Computed values

bare silicon (001) surface with a 2×1 reconstruction, band of the antisymmetric Si-Cl stretch of Cl bonded to Si (one mode per cell) at the reacting site after the step SiH2Cl2(g) → SiHCl2* + H* (at the two atoms of one dimer (bare Si and bare C)), 2.4 nm² cell / GGA-PBEsol (remark: not checked against measurements; the product may have lower forms; rough, from few k-points) / infrared intensity (per cell, summed over both in-plane directions) 120 km/mol